DFT results

Formula & Space group & System & Method & Remark & Mean atomic volume [A^3/atom] \\
\hline
HgPbTe$_2$ & No. 123 & - & PET-OMat-S (machine-learned potential) & - & 31.8 \\
GaAlSSe$_2$ & No. 1 & - & SG4 & - & 26.9 \\
BiIn$_3$Cu$_4$ & No. 15 & - & PET-MAD-S 1.6 (machine-learned potential) & - & 19.2 \\
PdPt$_4$Fe$_5$ & No. 47 & - & GGA-PBEsol & - & 13.4 \\
PuTl3 & Pm-3m & - & GGA-PBEsol & - & 25.7 \\
Ag$_4$Sr & No. 139 & - & vdW-DF3-opt2 & - & 22.9 \\
BiIn$_4$As$_2$Sb & No. 5 & - & r²SCAN & - & 32.6 \\
AlGa$_3$BN$_5$ & No. 160 & - & GGA-PBEsol & - & 10.1 \\
Lu2Ir5B4 & Fmmm & - & r²SCAN & - & 13.5 \\
FeIr$_5$ & No. 6 & pressure: 4 GPa & GGA-PBEsol & - & 13.5 \\
Lu3InC & Pm-3m & - & BLYP & - & 22.5 \\
Ag2BiSbO4 & C2 & - & LDA & doubtful: it relaxed to a cell whose proportions differ from the given one's by over 8% & 15.7 \\
SiGe & No. 187 & ε$_{biax}$ = +1.5% in the (10-10) plane & Tersoff (force field) & - & 21.7 \\
NbRuFeIn & F-43m & - & GGA-PBEsol & - & 14.9 \\
half-Heusler PbPtZr & - & - & LDA & - & 21.5 \\
AlY$_3$O$_6$ & No. 36 & pressure: 9 GPa & GGA-PBEsol & - & 12.2 \\
Ti5TaSb2 & P-4m2 & -2% uniaxial strain along [001] & GGA-PBEsol & - & 17.1 \\
Ni$_3$CoV$_4$Si$_4$ & No. 25 & - & r²SCAN+rVV10 & - & 13.3 \\
CuK$_2$Rb$_3$AsP & No. 166 & ordered, space group R-3m, 0% unlike pairs & GGA-PBEsol & - & 31.0 \\
MnCuSrGe$_2$ & No. 119 & - & HSEsol & - & 19.3 \\
MAX-phase GaV$_2$C & - & ε$_{biax}$ = +2% in the (0001) plane & r²SCAN+D3(BJ)-ATM+SOC & - & 11.9 \\
Mg2Zn4SSe5 & Cm & - & GGA-PBEsol & - & 23.0 \\
Pt4Ag3Sn & I4/mmm & - & HSE06 & - & 16.5 \\
Mo$_4$Ta$_3$ & No. 160 & - & GGA-PBEsol & - & 16.2 \\
ordered RbTe$_{0.5}$Se$_{0.5}$S$_{2}$ & P1 & -2.4% uniaxial strain along [001] & r²SCAN & - & 31.5 \\
VNbO$_5$ & No. 129 & - & r²SCAN & - & 13.4 \\
WCrNi & Imma & +1% biaxial strain in the (010) plane & PET-MAD-S 1.6 (machine-learned potential) & - & 12.5 \\
AlZnBa$_2$ & No. 44 & ε$_{biax}$ = -2.25% in the (100) plane & r²SCAN & - & 31.7 \\
YGe$_2$TaO$_8$ & No. 119 & uniaxial [001] strain of +3% & CHGNet 0.3.0 (machine-learned potential) & - & 12.4 \\
Bi$_2$Ba$_2$O$_5$ & No. 14 & pressure: 4.5 GPa & GGA-PBEsol & - & 16.9 \\
GaCoMn$_4$ & No. 12 & - & PET-OMat-S (machine-learned potential) & - & 11.8 \\
Hg$_5$MgS$_6$ & No. 21 & - & r²SCAN & - & 25.5 \\